First-principles data

formula	system	theory	remark	result
an O vacancy with added H and F near the interface of amorphous SiO2 on amorphous InGaZnO4 (model 2)	3.2 Å into the amorphous InGaZnO4 from interface 1	HSE06 hybrid DFT	one site in one model; not checked against measurements	binding energy (positive if bound) relative to a free H atom and a free F atom (Fermi level at the CBM of amorphous InGaZnO4) 7.39 eV
vacant O site with H and F introduced, near the interface of amorphous Al2O3 on amorphous InGaZnO4	0.4 angstroms inside the Al2O3 (amorphous) from interface 2	r2SCAN meta-GGA	one site in one model; includes a wider rearrangement of the stack; an unsure charge correction; a lower structure may be missing; not checked against measurements	binding energy (positive if bound) relative to a free H atom and a free F atom (charge +2 before and after) 8.24 eV; binding energy (positive if bound) relative to a free H atom and a free F atom (Fermi level at the VBM of amorphous InGaZnO4) 8.24 eV; binding energy (positive if bound) relative to a free H atom and a free F atom (Fermi level at mid-gap of amorphous InGaZnO4) 8.24 eV; binding energy (positive if bound) relative to a free H atom and a free F atom (Fermi level at the CBM of amorphous InGaZnO4) 8.24 eV